DFT results

zinc-blende SiGe, Mg interstitial migration, an ordered alloy, path: the lowest for long-range travel, charge +2 / HSE06 (remark: not checked against measurements) / minimum eigenvalue of ΔPij = Pij(saddle) − ⟨Pij(ground state)⟩, averaged over orientations, P being the elastic dipole tensor (positive for expansion): -1.5 eV / intermediate principal component of the activation elastic dipole, saddle point minus orientation-averaged ground state (positive if it expands the crystal): 4.8 eV / largest principal value of the saddle-point elastic dipole tensor relative to the orientationally averaged ground-state dipole tensor (positive for lattice expansion): 4.8 eV
hydroxylated m-ZrO2(-111) with 4.5 bridging OH/nm², reaction HfCp2Cl2 → Hf(C5H5)2Cl* + Cl* (HfCp2Cl2 = dichlorobis(cyclopentadienyl)hafnium), surface cell area 1.33 nm², p = 10 Pa / transition-state theory on HSE06-D3(BJ)//r2SCAN+rVV10 (remark: r2SCAN+rVV10 missed its lab check on sticking probabilities; includes a rearrangement of the surface) / Arrhenius activation energy Ea with the adsorbed state as initial state, T = 250 °C: 0.18 eV / common logarithm of the forward reaction rate coefficient (per second, from the adsorbed state) at 250 °C: 10.6 / log10(r_fwd / s⁻¹) per site at 250 °C, reverse reaction neglected: 4.1
F on O's site in amorphous InGaZnO4 (cooled at 270 K/ps), at an O site originally bonded to Ga at 1.88 Å, In at 2.08 Å, Zn at 2.28 Å, In at 2.36 Å, Fermi level at the conduction band minimum, against ½F2 and ½O2 / DD-PBE0 (remark: a learned potential made the glass; not checked against measurements; one site in one model) / charged-state formation energy (q = +1): -0.41 eV
acac adlayer/Al3Sc(111) (Al/Sc termination), 1.16 nm² cell, acac: acetylacetonate / optB88-vdW//rev-vdW-DF2 (remark: not checked against measurements) / Ē_f per adsorbate (θ = 0.9 nm⁻², zero of energy: CH4(g), H2O(g), H2(g)): 2.66 eV / Ē_f per adsorbate (θ = 1.7 nm⁻², zero of energy: CH4(g), H2O(g), H2(g)): 2.61 eV / Ē_f per adsorbate (θ = 2.6 nm⁻², zero of energy: CH4(g), H2O(g), H2(g)): 2.69 eV
amorphous gallium zinc oxide with an atomic Ga:Zn ratio of 2:1, Ga atom (bonded to 4 O; 3.52 Å from the defect) at an O vacancy holding one H (charge +1; as H on metal; the missing O was bonded to 3 Ga; nearest metals Ga at 1.8 Å, Ga at 2.0 Å, Ga at 2.3 Å, Zn at 3.2 Å and Ga at 3.3 Å) / r2SCAN (remark: such values missed their lab check; a learned potential made the glass) / ⁷¹Ga C_Q: 19.8 MHz / quadrupole asymmetry parameter η: 0.26
the reaction MoF* → Mo* + F* on Mo(321) / rev-vdW-DF2 (remark: this method missed its lab check) / ETS − EIS, with the adsorbed reactant as initial state: 0.36 eV
H-free a-SiO_xC_y with 9 at.% C (cell composition Si42C10O64), one Ar atom, at the migration bottleneck of one glass model, inside a ring with 10 Si, 1 C and 9 O members, centred 2.33 Å from the nearest atom before gas insertion, tightest contact 2.57 Å from guest Ar to host O / r2SCAN+rVV10 (remark: not checked against measurements; the glass is a bond-switching model) / permeation energy barrier ΔE_perm (top of the easiest pathway through the glass, with the free gas as zero): 0.90 eV / diffusion barrier (highest point on the lowest-barrier path through the glass, relative to the lowest-energy site): 1.17 eV / ZPE correction to the activation energy of permeation: 0.02 eV
ZrHfO4 [P-1, No. 2], C substitutional on O (CO), ordered alloy, Wyckoff position 2i with 1 Hf, 2 Zr and 1 O neighbors at an average distance of 2.20 Å / HSE06 / ZPL of the conduction-band-to-defect transition (initial charge state +4): 2.95 eV / structural relaxation energy after a defect of charge +4 captures an electron: 1.15 eV / average vibrational quantum for electron capture by a centre of charge +4: 90 meV / S (Huang–Rhys, lower bound) for e⁻ capture at q = +4: 12.8 / classical electron capture barrier ΔEb (initial charge +4): 0.71 eV / luminescence band maximum for radiative capture of an electron by the defect with charge +4: 1.81 eV
Σ33 (225) symmetric [1-10] tilt grain boundary in fcc gold / r2SCAN (remark: not checked against measurements; a lower structure may exist; the work of separation may be too high; may not be converged; may depend on the cell's size) / work of separation (W_sep): 1.76 J/m²
bond-breaking step that turns adsorbed CH2CCCCH2 into adsorbed CH2CCCCH plus hydrogen adatom on Co/Si-terminated CoSi2(110) / harmonic transition-state theory on optB88-vdW//rev-vdW-DF2 (remark: the same calculation in rev-vdW-DF2 missed its lab check on barriers) / decadic logarithm of the forward rate coefficient in s⁻¹ at 200 °C: 6.8 / decadic logarithm of the forward rate coefficient in s⁻¹ at 300 °C: 7.8 / decadic logarithm of the forward rate coefficient in s⁻¹ at 400 °C: 8.6 / log10(k_rev/s⁻¹) at 300 °C, per site at unit coverages: 9.5 / log10 of the probability of reaction per surface impingement from the gas at 300 °C: 0.0
rock salt AlN with Lu on 8.33% of the cation sites, stress-free, one quasi-random Al44Lu4N48 cell / r2SCAN (remark: not checked against measurements) / unit-cell edge length a: 4.118 Å
Rh_2 on clean rutile TiO2(110), lowest in energy among the flat-lying isomers / r2SCAN+rVV10 (remark: depends on the slab's thickness) / smallest Rh-Rh separation within the cluster: 2.55 Å / closest contact with a surface O atom: 1.96 Å / Q_Bader of the cluster: 0.48 e / Hirshfeld-partitioned net spin moment on the supported cluster: 0.0 μ_B / adhesion energy of the cluster to the support, without cluster relaxation energy (positive = attractive): 4.47 eV
reaction CoCp(CO)2(g) + AlI3(g) + 5/2 H2(g) → CoAl(s) + CH3CHCH2(g) + C2H4(g) + 2 CO(g) + 3/2 I2(g) / r2SCAN+rVV10//rev-vdW-DF2 (remark: this method missed its lab check, putting depositions too far uphill) / reaction energy (electronic): 2.61 eV / reaction free energy at 200 °C with each gas at 1 bar: 1.96 eV / reaction free energy at 300 °C with each gas at 1 bar: 1.77 eV / reaction free energy at 400 °C with each gas at 1 bar: 1.59 eV
the reaction CH3CH2CH2C* → CH3CH2CHC* + H* on Al-terminated Al3Ti(110) / r2SCAN+rVV10//rev-vdW-DF2 (remark: not checked against measurements) / reaction energy for separately adsorbed reactants and products: 0.26 eV
non-crystalline In–Ga–Zn oxide with [In]:[Ga]:[Zn] = 10:1:1, O atom (of a hydroxyl; neighbours In at 2.12 Å (which has 6 O), In at 2.27 Å (5 O), In at 2.31 Å (6 O); H at 1.002 Å; 1.0 Å from the defect) at interstitial H (charge +1; as a hydroxyl; nearest metals In at 2.7 Å, In at 2.7 Å, In at 2.8 Å, In at 2.8 Å and In at 2.9 Å) / LAK on r2SCAN geometries (remark: such values missed their lab check; a learned potential made the glass) / ¹⁷O quadrupolar coupling constant C_Q: -4.17 MHz / quadrupole asymmetry parameter η: 0.23
methylated amorphous SiO2 (a model of SiOCH), with 2.8 Si-CH3 and 1.4 OH per nm², reaction O-[C3H9Si]* + Ru(acac)2(CO)2 → O-Ru(acac)(CO)2* + [C3H9Si]acac (Ru(acac)2(CO)2 = bis(acetylacetonato)dicarbonylruthenium) at a full inhibitor layer of (dimethylamino)trimethylsilane (bound by SiMe3(NMe2) + H* → SiC3H9* + C2H7N; 0.7 per nm²), 1.45 nm² cell / ωB97M-V//r2SCAN+rVV10 (remark: not checked against measurements; one patch of a glass that a learned potential made; the slab may have a lower form) / TS energy relative to separated reactants: 2.14 eV / barrier height measured from the adsorbed state: 3.18 eV / reaction energy with the products still adsorbed, referenced to the separated reactants: 1.67 eV / ΔE_rxn (separated reactants → separated products): 1.78 eV
m-HfO2, directionally averaged / HSE06 (partly with r2SCAN force constants) + Boltzmann transport (3- and 4-phonon and isotope scattering) (remark: not checked against measurements; the host's anharmonic force constants fit less well than usual) / 300 K lattice thermal conductivity with phonon MFPs boundary-limited to 20 nm: 5.41 W/(m K) / 300 K lattice thermal conductivity with phonon MFPs boundary-limited to 100 nm: 8.46 W/(m K) / 300 K lattice thermal conductivity with phonon MFPs boundary-limited to 1000 nm: 11.7 W/(m K)
cubic BAs [F-43m, No. 216], N in an interstitial position (N_i) / HSE06 / nearest-neighbour distance dNN of N (neighbour: B), charge +1: 1.38 Å / nearest-neighbour distance dNN of N (neighbour: B), charge 0: 1.39 Å / nearest-neighbour distance dNN of N (neighbour: B), charge -1: 1.38 Å
gaseous RuF5⁻, anion of: ruthenium pentafluoride / ωB97M-V//ωB97X-D3(BJ) (remark: a ground state's spin is unsure) / ground-state spin multiplicity (2S + 1): 5
CH2CCHCCH adsorbed on Al-terminated RuAl(100) / r2SCAN+rVV10//rev-vdW-DF2 (remark: the same calculation in rev-vdW-DF2 missed its lab check on binding energies) / free energy of adsorption with harmonic vibrational contributions at 200 °C and 10 Pa: -1.72 eV / free energy of adsorption with harmonic vibrational contributions at 300 °C and 10 Pa: -1.40 eV / free energy of adsorption with harmonic vibrational contributions at 400 °C and 10 Pa: -1.07 eV
O vacancy with added H near the interface of SiO2 on the polar faces of 4H-SiC, 0.9 Å inside the amorphous SiO2 layer from interface 1, which it forms with the Si face ((0001)) of 4H-SiC / r2SCAN (remark: one site in one model; shallow levels aren't counted; the passivant doesn't stay bonded at the defect) / thermodynamically stable charge state with EF at the 4H-SiC valence band maximum: 1 e / stable charge q for a Fermi energy at the 4H-SiC conduction-band edge: -1 e
gaseous dicobalt hexacarbonyl tert-butylacetylene (CCTBA), Co atom (bonded to 5 C and Co; one of 2 alike), isolated gas-phase molecule / r2SCAN ΔSCF on r2SCAN+rVV10 geometries (remark: less sure for a transition metal in a compound) / core-level Co 2p3/2 binding-energy shift (relative to Co bonded to 7 C in gaseous CoCp(CO)2): 0.37 eV / initial-state part of the Co 2p3/2 shift (relative to Co bonded to 7 C in gaseous CoCp(CO)2): 1.18 eV / final-state (screening) part of the Co 2p3/2 shift (relative to Co bonded to 7 C in gaseous CoCp(CO)2): -0.81 eV
4-cation-layer free-standing (0001) slab of hexagonal wurtzite ZnO (P63mc), 2×2 in-plane supercell, A = 36 Å², 2 OH⁻ added to the positive termination and an equal number of H⁺ to the negative one / one-shot HSE06 on r2SCAN+rVV10 orbitals and geometries (remark: not checked against measurements; sensitive to the arrangement of H; the k-mesh can miss a band edge) / ionisation potential at the positive polar surface: 5.30 eV / ionization potential (IP) of the negative polar face: 6.04 eV / EA (positive polar face): 2.39 eV / electron affinity E_vac − EC on the side with negative bound polarization charge: 3.13 eV / computed Eg (counting any surface states): 2.91 eV
pristine Co(0001), tetrakis(dimethylamido)hafnium adsorbed on a full inhibitor layer of acetylacetone (enol) (bound by Hacac → C5H7O2* + ½ H2; 2.7 per nm²), less one molecule per cell,, 1.47 nm² supercell / r2SCAN+rVV10 (remark: not checked against measurements) / ΔE_ads for the molecularly adsorbed state (negative = stable): -0.73 eV
wurtzite AlN with Zn on 16.7% of the cation sites and Si on 16.7% of the cation sites, (0001) film at -1% biaxial strain, one quasi-random Al32Zn8Si8N48 cell, single domain / r2SCAN+rVV10 (remark: not checked against measurements) / piezoelectric stress constant e33: 1.03 C m⁻² / piezoelectric stress constant e31: -0.60 C m⁻² / piezoelectric stress constant e15: -0.38 C m⁻² / piezoelectric modulus e31,f of a laterally clamped film: -0.87 C m⁻²
phosphorus impurity at the CSL Σ5 (310)[001] symmetric tilt boundary in fcc copper, one solute per 0.81 nm² of boundary area / RPBE (remark: only its sign in r2SCAN was checked against measurements) / change in ideal work of separation per segregant atom, Rice-Wang thermodynamic model, segregant remaining at its as-fractured site (negative if embrittling): -0.47 eV
aq. reaction producing GeH4 + GeF(OH)(GeH3)2 from HF + Ge(OH)(GeH3)3, in pure water, 1 M undissociated molecules, continuum solvation only / LC-ωPBE-D3(BJ)/SMD//B3LYP-D4 (remark: checked against only a few measurements; the continuum hydrates HF too weakly) / ΔG of reaction (25 °C): -39.6 kJ/mol
protolytic elimination of HCl from RhCl(PF3)2 + HCOOH to form Rh(HCOO)(PF3)2 in the gas phase / transition-state theory with Eckart tunneling on ωB97M-V//ωB97X-D3(BJ) (remark: this method missed its lab check on rates; overstated, as the saddle lies below the reactants) / log10 per-collision reaction probability (HPL, 100 °C): -1.8 / log10 per-collision reaction probability (HPL, 200 °C): -2.6 / log10 per-collision reaction probability (HPL, 300 °C): -3.2 / log10 per-collision reaction probability (HPL, 400 °C): -3.5
amorphous Al2O3 bearing 7.2 OH groups per square nanometer, surface O atom (bonded to 3 Al; accepting an H bond from O; 2.9 Å below the adsorbate-free surface's top heavy atom) beside intact adsorbed GaCl3, adsorbed at an areal density of 0.90/nm² / r2SCAN+rVV10 (remark: one small patch, and a learned potential made the glass; the surface is metastable, as it has a lower form; a bond of the surface opens) / shortest O–Al bond length: 1.78 Å / largest bond length d(O–Al): 1.93 Å / accepted H-bond length (H···acceptor, O donor): 1.68 Å
CsCl-type NiAl(110) with one surface Al vacancy per cell, 93 Å² surface cell / LAK + Boltzmann transport (remark: the same calculation in r2SCAN missed its lab check on pure metals) / surface diffuseness 1 − p (0 = fully specular): 0.508 / surface-scattering contribution to the resistivity–thickness product per surface, thick-film limit, averaged over current directions: 7.07 μΩ cm nm / thickness-normalised excess resistivity Δρ·d for one surface of a thick film, current in the [001] direction: 5.36 μΩ cm nm / thickness-normalised excess resistivity Δρ·d for one surface of a thick film, current in the [1-10] direction: 8.78 μΩ cm nm / diffuse-scattering cross-section of a single defect: 26.2 Å² / increase in ρt over the clean surface, normalized to 1 defect per nm²: 3.64 μΩ cm nm
polar Pca2₁ phase of HfO2 with 9.38 cat.% Mg and compensating vacancies on 4.69% of O sites, zero stress, single Hf29Mg3O61 SQS, single domain, axis 1 ∥ long axis, axis 3 ∥ P (fluorite reference) / LDA (remark: not checked against measurements) / piezoelectric stress constant e31: 1.03 C m⁻² / piezoelectric stress constant e32: -1.27 C m⁻² / piezoelectric stress constant e15: 0.71 C m⁻² / piezoelectric stress constant e24: 1.11 C m⁻²
gaseous Si(iPr)Cl, name: chloro(isopropyl)silicon / ωB97M-V//ωB97X-D3(BJ) (remark: not checked against measurements) / adiabatic electron affinity (AEA): 0.84 eV